Calculated properties

Formula & Symmetry & Method & Result \\
\hline
Pt$_{2}$HfSSe$_{5}$ & P3m1, no. 156 & r²SCAN+rVV10 & formation energy -0.82 eV per atom \\
GeH3Cl & Cmc21 & HSE06+D3 & volume 17.0 Å³ per atom \\